Calculated properties

crystal; symmetry; case; theory; perpendicular relaxation of the outermost barium atoms away from the slab's central plane [angstrom]
(101) tetragonal BaMoO4 surface; I41/amd, No. 141; terminated by Ba over 2 O; DFT-r2SCAN; -0.25